Computed values

With rev-vdW-DF2, we obtain for Al(CH3CH(CH2)CH3)3F* ⟶ Al(CH3CH(CH2)CH3)2F* + CH3CH(CH2)CH3* over Al-terminated D023-ZrAl3(110) a breaking Al-C bond distance at the TS of 2.27 Å, a TS imaginary mode frequency with a frozen slab (absolute value) of 370 1/cm, a q_Bader(ads) at the TS of -1.01 e and an E_ZPE(TS) − E_ZPE(IS) of -0.03 eV.